Calculated properties

r2SCAN+rVV10 run on gaseous trichlorooxovanadium (VOCl3), Cl atom (bonded to V; one of 3 alike), isolated molecule finished: d_Cl-V = 2.14 Å